Crystal; Space group; Theory; Average Bader volume of V [Å³]; Average Bader volume of C [Å³]; Average Bader volume of P [Å³]; Average Bader volume of S [Å³]
V4C2PS; P-6m2; r²SCAN; 8.3; 11.0; 16.9; 17.0